DFT results

I-42d ZnSnAs2(110) on I-42d ZnSnP2(110); r2SCAN+rVV10 with HSE06 band edges (remark: not checked against measurements); VBM of ZnSnAs2 relative to ZnSnP2 0.47 eV; CBM of ZnSnAs2 relative to ZnSnP2 -0.61 eV
InGaP2(001)–PtSi interface; r²SCAN; interfacial energy 0.71 J m⁻²
junction between AlGaAs (56.25% Al) and Si0.0625Ge0.875Sn0.0625 (substrate: Ge(110)); HSE06 + SOC (remark: this method failed a lab check: barrier for electrons); CBM of Si0.0625Ge0.875Sn0.0625 relative to Al0.5625Ga0.4375As -0.329 eV
a-La0.6Ta0.4O1.38N0.35/GaN interface; r²SCAN (remark: a learned potential made the glass); density ρ of the insulating film 6.923 g/cm3; electronic dielectric constant of the gate insulator 4.540
Cu2CdSiSe4(110)/GdVO4(110) junction; r2SCAN+rVV10; W_sep 0.56 J m⁻²; closest atomic contact across the interface 2.04 angstrom; interfacial dipole energy -0.02 eV
Ta-terminated ε-Fe2N-type Ta2N(10−11) with a Cu(111) overlayer; r2SCAN+rVV10; W_sep 3.81 J m⁻²; Wad (capped at 2γ_metal) 3.71 J m⁻²; contact angle (CA) 0 °; metal–substrate distance 1.70 angstrom
interfacial H_i in Si0.75Ge0.25/Si(001), 1.69×10¹⁴ per cm²; HSE06 (remark: the alloy is an ordered stand-in); interfacial segregation energy (Si bulk reference) -0.02 eV; dopant energy at the interface relative to that in bulk Si0.75Ge0.25 -0.02 eV; transfer energy from bulk Si to bulk Si0.75Ge0.25 0.00 eV
GaN in #186; dielectric-dependent hybrid r2SCAN; theoretical energy gap including spin-orbit interaction 3.71 eV [measured: GaN (hexagonal, P63mc): band gap 3.4 eV]